Calculated properties

With HSE06 (relaxed in HSE06), we obtain for the V_O+H complex in a-InAlO with In:Al = 2:1 (mean over sites, Fermi level at the conduction band minimum, against ½O2 and ½H2) (remark: a learned potential made the glass; not checked against measurements; some of its traps are shallow in r2SCAN, and may ionise in a larger cell; at some sites another trap is over 1 eV lower) an E_form, charge state -1 of 4.45 eV.
With ωB97X-D3(BJ), we obtain for the pre-reactive complex for gas-phase ligand exchange between RhH2Cl and AlH3 to form RhH3 and AlH2Cl (singlet) a Rh-Cl bond length (bond that breaks during the reaction) of 2.24 Å, a Rh-Cl Mayer bond order (bond broken by the reaction) of 0.93, an Al-H bond length (bond that breaks during the reaction) of 1.78 Å, an Al-H Mayer bond order (bond broken by the reaction) of 0.39, a d(Rh–H) for the bond formed by the reaction of 1.65 Å and a Rh-H Mayer bond order (bond formed by the reaction) of 0.55.
Calculations on the vacancy-Mn pair (VN–MnGa) in wurtzite GaN in P63mc, No. 186 (charge +3, spin 2, about Cs symmetry, nucleus: Ga with 4 N at 1.94 to 1.97 Å, 3.34 Å from the atom with the most spin) with HSE06 yield a ⁶⁹Ga quadrupole coupling constant of -7.32 MHz, a ηQ of 0.80, a net unpaired spin inside the atomic Voronoi polyhedron of 0.010 electrons, a s-projected spin magnetization within the atom's PAW sphere of 0.004 electrons and a site-projected net spin of p character (PAW sphere) of 0.006 electrons.
With PBEsol on HSE06 geometries, we obtain for an O vacancy (charge 0; 0.3 Å into the amorphous SiO2 from the interface; nearest its centre are Si at 1.4 Å, Si at 1.5 Å and O at 2.5 Å) in a stack of SiO2 on 4H-SiC(1-100) (remark: atoms' shifts narrowly missed their lab check; one small model of the interface) a defect-induced initial-state Si 2p core-level shift for one atom 1.4 Å from the defect center of -0.07 eV, a defect-induced initial-state Si 2p core-level shift for one atom 1.5 Å from the defect center of -0.12 eV, a defect-induced initial-state O 1s core-level shift for one atom 2.5 Å from the defect center of 0.07 eV, a defect-induced initial-state O 1s core-level shift for one atom 2.6 Å from the defect center of 0.02 eV, a defect-induced initial-state C 1s core-level shift for one atom 2.8 Å from the defect center of 0.07 eV and a defect-induced initial-state C 1s binding-energy shift for one atom 2.9 Å from the defect center (3rd highest value among 3 site types at that distance) of -0.10 eV.
Calculations on the reaction Ni(Cp)* + H* → Ni* + CpH* on Ni(111) with rev-vdW-DF2 (remark: this method missed its lab check; the saddle is only one stage's, and another may be higher; DFT didn't follow the whole path) yield an activation barrier with respect to the separately adsorbed reactants of 1.16 eV.
With HSE06, we obtain for substitutional Co on the Si site (CoSi) in zinc-blende SiC (net spin 4 μB at charge -1 and 3 μB at charge -2) (remark: the spin is unsure; such energies were too low in their lab check) a vertical defect-to-conduction-band transition energy, initial charge -2 of 0.54 eV, a vertical photoluminescence energy for hole capture at charge -2 of 1.69 eV and a vertical photoionisation energy for hole release from charge state -1 of 2.19 eV.
Calculations on a Zn atom (in C2H5Zn; bonded to C, and to 3 O of the surface) of the adsorbed product of the step O-H* + ZnEt2 → O-ZnEt* + C2H6 on hydroxylated (-111) surface of monoclinic ZrO2 (2.3 terminal OH/nm², 2.3 bridging OH/nm², 2.3 H2O/nm²) (coverage 0.75 per nm²) with PBEsol ΔSCF on r2SCAN+rVV10 geometries (remark: its lab check passed, but had no case like this; its calibration, in a metal, may not carry over; the product may have lower forms) yield an EB(Zn 2p3/2) (adsorbate-free surface E_vac = 0, calibrated to one experimental line) of 1026.07 eV.
With HSE06 ΔSCF on r2SCAN geometries, we obtain for a Ga atom (with a share of the trapped electrons; neighbours O at 1.87, 1.89 and 1.96 Å; nearest metal Zn at 2.37 Å; 2.72 Å from the defect) at an O vacancy holding one H (charge -1; as H on metal; the missing O was bonded to 1 Ga and 2 Zn; nearest metals Zn at 1.5 Å, Zn at 2.1 Å, Ga at 2.7 Å, Ga at 2.9 Å and Ga at 3.4 Å) in a-Ga-Zn-O (cation ratio Ga:Zn = 1:1) (remark: not checked against measurements; a learned potential made the glass; metals trap two of the electrons; without the cell's charged background, about 0.2 eV higher per unit of positive charge) an EB(Ga 2p) − ⟨EB(Ga 2p, defect-free film)⟩ of -1.08 eV.
Calculations on O on N's site next to Sc on Al's site in wurtzite AlN in P63mc (charge 0, spin 1/2, about C1 symmetry, nucleus: Sc with 3 N at 2.02 to 2.13 Å and 1 O at 2.14 Å, part of the defect and with the most spin) with DD-PBE0 on HSE06 geometries yield a net unpaired spin inside the atomic Voronoi polyhedron of 0.374 electrons.
Calculations on an O atom (neighbours Ga at 1.87 Å (which has 4 O), Zn at 1.99 Å (4 O), Zn at 2.02 Å (4 O), Zn at 2.26 Å (3 O); 3.45 Å from the defect) at an O vacancy (charge 0; the missing O was bonded to 4 Zn; nearest metals Zn at 1.6 Å, Zn at 1.8 Å, Zn at 1.8 Å, Zn at 2.9 Å and Zn at 3.1 Å) in amorphous In-Ga-Zn-O (In:Ga:Zn = 1:3:6) (1 eV broadening, energy scale calibrated to ZnO's measured peak) with LAK with a full core hole on r2SCAN geometries (remark: such values missed their lab check; a learned potential made the glass) yield an O K-edge absorption threshold (taken at a cross-section of 0.25 Mb) of 532.12 eV, an absorption-weighted mean photon energy ⟨E⟩ at the O K edge from 528 to 548 eV of 538.40 eV and a photon energy at the only peak of the oxygen K-edge X-ray absorption spectrum of 536.5 eV.
With r2SCAN+rVV10//rev-vdW-DF2, we obtain for the reaction NiCp(NO)* → Ni(NO)* + (Cp)* on Ni-terminated δ-Ni2Si(100) (axes b < a < c) precovered with 5.7 CH3 per nm² (1.05 nm² cell) (remark: the same calculation in rev-vdW-DF2 missed its lab check on clean surfaces' barriers; the layer rearranges into a higher form than its reference, and a lower one may exist) an intrinsic activation energy of the surface step, from the adsorbed reactant of 1.66 eV and an Ea,app (from the gas-phase reactant) of -0.11 eV.
With r2SCAN, we obtain for a Ga atom (bonded to 5 O; 4.00 Å from the defect) at interstitial H (charge +1; as a hydroxyl; nearest metals Ga at 2.4 Å, Zn at 2.6 Å, Ga at 2.6 Å, Zn at 3.1 Å and Ga at 3.1 Å) in amorphous Ga-Zn oxide (Ga:Zn = 5:1) (remark: such values missed their lab check; a learned potential made the glass; includes a lasting rearrangement of the glass) a ⁷¹Ga quadrupolar coupling constant C_Q of 13.8 MHz and an asymmetry parameter η of the electric field gradient tensor of 0.85.
With HSE06 on r2SCAN geometries, we obtain for InGaZnO4:Tl (R3m, 11.1% substitution on the Zn site, [Tl] = 1.4×10²¹ cm⁻³) (crystal with Ga and Zn in separate layers, periodic array of neutral dopants, at the undoped r2SCAN lattice, no spin-orbit coupling) (remark: not checked against measurements) a theoretical band gap of the pristine host of 2.995 eV.
With a mean-field microkinetic model on RPBE//rev-vdW-DF2 (worse than guessing on published processes), we obtain for thermal ALD of ZrAl3 on Al-terminated D023-ZrAl3(110) from Zr(N(CH3)2)4, then Al(N(CH3)2)3, then H2 (doses: 10 Pa for 2 s then 100 Pa for 10 s then 100 Pa for 10 s, with 5 s purges) (remark: this model missed its lab check; growth from the precursor alone may be false; the model has no sink for the precursor's carbon, so any that stays limits growth; saturation is unsure, as dense layers rebuild the surface; no growth of ZrAl3; that may be false, as this functional puts deposition too far uphill) a net growth per cycle (GPC) of Al at 200 °C of 0.78 atoms/nm² and a net growth per cycle (GPC) of Zr at 200 °C of 0.00 atoms/nm².
With r2SCAN+rVV10, we obtain for the etch step HCl(g) → Cl (on 3 Pd) + H (on 3 Pd) (HCl breaking its H-Cl bond) on pristine Pd(111) surface (1.05 nm² cell) (remark: r2SCAN+rVV10's magnetism here may be an artefact) a ZPVE correction to the adsorption energy before reaction of -0.05 eV and a zero-point energy correction to the reaction energy, from separated reactants to product of 0.01 eV.
Calculations on B on O's site in ferroelectric LiTaO3 in R3c (with the pure elements as reservoirs) with HSE06 (remark: an unsure finite-size correction; not checked against measurements) yield a ΔHf (EF = E_VBM + Eg/2) of 0.44 eV.
With rev-vdW-DF2, we obtain for the band of the rock of CH3 bonded to C (mixed with the C-C stretch of CH3 bonded to C; the highest in wavenumber of 3 such; one mode per cell) at the reacting site before the step O-SiH2(NHtBu)* + H2O → O-SiH2(OH)* + tBuNH2 (earlier: SiH2(NHtBu)2 binds at O-H and loses NHtBu as tBuNH2) on OH-terminated amorphous InGaZnO4 (6.9 OH nm⁻²) (1.2 nm² cell) (remark: not checked against measurements; one small patch, and a learned potential made the glass) an infrared intensity I⊥ (per cell, field perpendicular to the surface plane) of 0.1 km/mol.
With r2SCAN, we obtain for the vacancy-S pair (VZn–SO) in wurtzite ZnO (charge -2, Cs symmetry, local vibrational mode: the 2nd highest of 4 found about its light atoms, in a phonon gap) (remark: its lab check passed, but had no case like this) a vibrational frequency in the harmonic approximation of 343 cm⁻¹ and a harmonic frequency with ³⁴S substituted for the defect's ³²S of 337 cm⁻¹.
With harmonic transition-state theory on r2SCAN+rVV10//rev-vdW-DF2, we obtain for the dissociation SiH3Cl* → SiH3* + Cl* on the mixed Ru/Si-terminated RuSi(110) surface (CsCl structure) precovered with 6.2 CO per nm² (0.97 nm² cell) (remark: the same calculation in rev-vdW-DF2 missed its lab check on clean surfaces' barriers; it may split as it lands) a log10 kf(200 °C) in s⁻¹ of 2.7, a log10 kf(300 °C) in s⁻¹ of 4.4 and a log10 kf(400 °C) in s⁻¹ of 5.6.
With LDA on r2SCAN+rVV10 geometries, we obtain for a shorted capacitor of polar (Pca21) Hf0.5Zr0.5O2 (001) between Mo(110) electrodes (8 cation planes thick, ordered alloy, bcc Mo strained to fit the film, abrupt single-domain model, polarization counted from cubic fluorite, with V in place of all the outermost cations and 1/2 O added for each outermost cation at its top interface, polarized away from the top interface) (remark: not checked against measurements; sensitive to spin) an out-of-plane electric field E_film (negative if opposed to the polarization P) of -4.1 MV/cm.
With r2SCAN, we obtain for an O atom (bonded to 3 In; 3.85 Å from the defect) at an O vacancy holding one H (charge -1; as H on metal; the missing O was bonded to 3 In; nearest metals In at 1.7 Å, In at 1.9 Å, In at 2.2 Å, In at 3.3 Å and In at 3.7 Å) in a-In2O3 (remark: such values missed their lab check; a learned potential made the glass; the structure isn't a minimum in HSE06; it may ionize in a larger cell; metals trap two of the electrons, and in HSE06 such forms are almost never as stable as charge +1) a nuclear quadrupole coupling constant C_Q of ¹⁷O of 4.67 MHz and an asymmetry parameter η of the electric field gradient tensor of 0.20.
Calculations on an extra Ag atom in amorphous Al2O3 (Fermi level at mid-gap) with DD-PBE0 on r2SCAN geometries (remark: not checked against measurements; a learned potential made the glass) yield a most stable charge state of 1 e.
Calculations on the antipolar Pbca phase of HfO2 with Sc and Mo substituted on 6.25% and 3.12% of the cation sites, respectively (stress-free, one quasi-random Hf29Sc2MoO64 cell) with LDA (remark: not checked against measurements) yield a ΔE relative to the polar Pca2_1 phase of -16.4 meV per formula unit.
Calculations on Zn(C2H5)2 adsorbed on Mo(110) precovered with 3.6 C2H5 per nm² (1.12 nm² cell) with r2SCAN+rVV10//rev-vdW-DF2 (remark: the same calculation in rev-vdW-DF2 missed its lab check on clean surfaces; the layer rearranges into a higher form than its reference, and a lower one may exist; an adsorbed state may be short-lived; it may split as it lands) yield a coverage-induced change in adsorption energy from the clean surface (positive if weaker) of 0.28 eV.